amorphous oxide with a metal composition of In:Ga:Zn = 1:3:6, O atom (bonded to 2 Ga and 1 Zn; 3.86 Å from the defect) at an O vacancy (charge +2; the missing O was bonded to 4 Zn; nearest metals Zn at 2.4 Å, Zn at 2.8 Å, Zn at 3.0 Å, Zn at 3.1 Å and Ga at 3.6 Å) by DFT-r2SCAN (remark: not checked against measurements; a learned potential made the glass; includes a lasting rearrangement of the glass; without the cell's charged background, about 0.2 eV higher per unit of positive charge; with the core hole its sign may differ) => initial-state O 1s binding energy relative to the average for oxygen in the defect-free film 0.06 eV, O 1s binding energy shift in the initial-state approximation, relative to the same atom without the defect 0.15 eV
hafnon (HfSiO₄), B_{Si}-Ti_{Hf}, charge -1, atom: O with 1 B at 1.52 Å, 1 Ti at 2.00 Å and 1 Hf at 2.15 Å, 1.5 Å from the defect by DFT-r2SCAN => ground-state q_Bader(O) -1.33 e, change in O Bader charge relative to the perfect crystal 0.15 e
solid Ga₂O₃ in C2/m, etch reaction 1/2 Ga2O3(s) + 3 HCl(g) + 2 NMe3(g) → GaCl3(NMe3)2(g) + 1.5 H2O(g) by r2SCAN+rVV10 => ΔE_overall per atom removed -2.40 eV
surface reaction Al(C₂H₅)Cl_ads → AlCl_ads + C₂H₅_ads at the Al/Ru-terminated (110) surface of RuAl by harmonic transition-state theory on RPBE//rev-vdW-DF2 (remark: an earlier saddle may be higher) => log10(k1/s⁻¹), forward step, T = 200 °C 9.2, log10(k1/s⁻¹), forward step, T = 300 °C 9.8, log10(k1/s⁻¹), forward step, T = 400 °C 10.2, log10(k_rev/s⁻¹) at 300 °C, per site at unit coverages 8.6
cubic BN (F-43m) with Sn/(Sn+B) = 3.12% (2.7×10²¹ cm⁻³), neutral dopants arranged periodically, fixed undoped r2SCAN cell, without spin-orbit interaction by HSE06 on r2SCAN geometries (remark: this method missed its lab check) => calculated energy gap change due to doping, between the band edges of host character -0.278 eV
reaction Ni(acac)2* → Ni(acac)* + acac* on Al/Ni-terminated NiAl(110) precovered with 7.3 CH3 per nm², 1.64 nm² cell, acac: acetylacetonate by harmonic transition-state theory on r2SCAN+rVV10//rev-vdW-DF2 (remark: the same calculation in rev-vdW-DF2 missed its lab check on clean surfaces' barriers; the layer rearranges into a higher form than its reference, and a lower one may exist; getting through the layer probably has a higher barrier; DFT didn't follow the whole path; may be too fast, as any rise to the separated fragments isn't counted) => log10(k1/s⁻¹), forward step, T = 200 °C 12.0, log10(k1/s⁻¹), forward step, T = 300 °C 12.1, log10(k1/s⁻¹), forward step, T = 400 °C 12.2, log10 of the reactive uptake coefficient at 300 °C, excluding site blocking by the layer 0.0
Mo3Si in Pm-3n, interstitial S, most stable site, S taken from S2 gas by PBEsol on rescaled r2SCAN geometries (remark: not checked against measurements) => E_sol (no ZPE) 4.60 eV, impurity solution energy after r2SCAN zero-point correction 4.65 eV
wurtzite AlN in P63mc, Ni on Al's site, charge +1, spin 1, about C3v symmetry by DD-PBE0 on HSE06 geometries (remark: may be spin-contaminated) => total spin population on the Al atoms 0.06 electrons, total spin population on the N atoms 0.32 electrons, total spin population on the Ni atoms 1.62 electrons
GaAs, Cu_{Ga}-S_{As}, lowest formation energy configuration for each q by DFT-r2SCAN => relaxation volume (charge state -1, electron reservoir at the VBM) -10.6 Å³, defect relaxation volume in charge state -1 at EF = E_CBM -28.3 Å³, change in formation energy per unit tensile biaxial strain in the (001) plane for charge state -1 with the Fermi level at the valence band maximum 55 meV/%, dE_f/dε for uniaxial stress ∥ [110] (ε > 0 in tension, q = -1, EF = E_VBM, min. over orientations) 26 meV/%, maximum strain derivative of the defect formation energy over orientations, uniaxial tension along [110], charge state -1, Fermi level at the VBM 28 meV/%
wurtzite BeO in P6₃mc, point defect P_{Be} by DFT-r2SCAN => dNN(P–Be) at q = -5 2.08 Å, P dopant offset from the lattice site at q = -5 0.43 Å
Sr4Sn3O10 in P21/c by DFT-PBEsol (remark: the Ruddlesden-Popper cell can't hold tilts that may lower it) => ε(0) (at 0 K) 16.6
bare InP (110) substrate, Ru atom (in O3Ru; bonded to 3 O, and to In of the surface) of reacted RuO4 (split into O3Ru (on In and P) and O (on In and P)), coverage = 0.68/nm2 by HSE06 ΔSCF on r2SCAN+rVV10 geometries (remark: its lab check passed, but had no case like this; its calibration, in a metal, may not carry over; other products may be lower; less sure, as electrons probably drifted into a level that the hole pulls down; less sure for a transition metal in a compound) => BE(Ru 3d5/2) relative to E_vac of the surface prior to adsorption (single-line experimental calibration) 286.26 eV